DFT results

At the RPBE//rev-vdW-DF2 level, AlClF<sub>2</sub> at Al-terminated ZrAl<sub>3</sub>(110) (D0₂₃ phase) (remark: the same calculation in rev-vdW-DF2 missed its lab check on binding energies) shows a harmonic free energy of adsorption at 10 Pa and 200 °C of -0.36 eV, a harmonic free energy of adsorption at 10 Pa and 300 °C of -0.10 eV and a harmonic free energy of adsorption at 10 Pa and 400 °C of 0.16 eV.